rSCAN gives WSi₃C₄ (space group Amm2) (-4.5% (001) biaxial strain) a density of states within about 0.2 eV of the Fermi energy of 0.176 states/eV per atom.
r2SCAN predicts that Sc₂CH₂ (space group P3̄m1) ((0001) biaxial strain, ε∥ = +1%, ε⊥ = 0) has a density of states within about 0.2 eV of the Fermi energy of 0.116 states/eV per atom, an E_strained − E_unstrained of 2.175 meV/atom and an average in-plane stress (σxx + σyy)/2 (tensile > 0) of 3.152 GPa.
r2SCAN predicts that TlIr₅ (space group Cmmm) has a density of states within about 0.2 eV of the Fermi energy of 1.046 states/eV per atom.
r2SCAN gives BiSr₂Cl₂ (space group I4/mmm) a density of states within about 0.2 eV of the Fermi energy of 0.213 states/eV per atom.
optB88-vdW gives InCu₂Ba (space group R3̄m) (cell parameters taken from BaPt₂In) a density of states within about 0.2 eV of the Fermi energy of 0.624 states/eV per atom and an average Fermi velocity of 4.831 10⁵ m/s.
r²SCAN+rVV10 gives Ru₅NiPd₂ (space group I4/mmm) a density of states within about 0.2 eV of the Fermi energy of 1.290 states/eV per atom.
r2SCAN predicts that Zr₂Te (space group P3̄m1) has a density of states within about 0.2 eV of the Fermi energy of 0.396 states/eV per atom and an average Fermi velocity of 2.187 10⁵ m/s.
HSE06 gives ScIrPdIn (space group I-4m2) a density of states within about 0.2 eV of the Fermi energy of 0.276 states/eV per atom and an average Fermi velocity of 7.582 10⁵ m/s.
rVV10 predicts that Ni₂ZrB₂ (space group I4/mmm) has a density of states within about 0.2 eV of the Fermi energy of 0.580 states/eV per atom.
LDA predicts that ordered ScGa₀.₅Al₀.₅ (space group Fm3̄m) has a density of states within about 0.2 eV of the Fermi energy of 0.411 states/eV per atom.
HSE06 gives 2H-NbSe2 (space group P63/mmc) a density of states within about 0.2 eV of the Fermi energy of 0.756 states/eV per atom.
LDA predicts that ordered Ge₀.₇₅Sn₀.₂₅ (space group C2/m) has a density of states within about 0.2 eV of the Fermi energy of 0.022 states/eV per atom.
MS-B86bl predicts that TiWSiGe₃ (space group Amm2) has a density of states within about 0.2 eV of the Fermi energy of 0.366 states/eV per atom.
HSE06 predicts that Ga₅Ti₃ (space group Pmmm) has a density of states within about 0.2 eV of the Fermi energy of 0.375 states/eV per atom.
optB88-vdW gives SnHgSeTe (space group Pmc21) a density of states within about 0.2 eV of the Fermi energy of 0.281 states/eV per atom, an arithmetic mean of the Voigt and Reuss shear moduli of 12.79 GPa, an isotropic Young's modulus in the Voigt–Reuss–Hill (VRH) scheme of 32.94 GPa and a Poisson's ratio from the Hill-averaged bulk and shear moduli of 0.288.
r²SCAN-L predicts that Al₄AgCaGe₂ (space group R3̄m) has a density of states within about 0.2 eV of the Fermi energy of 0.172 states/eV per atom.